PET-OMAD-S (machine-learned potential) gives W3Ta2Mo in Cmm2 a heat of formation of -0.02 eV per atom.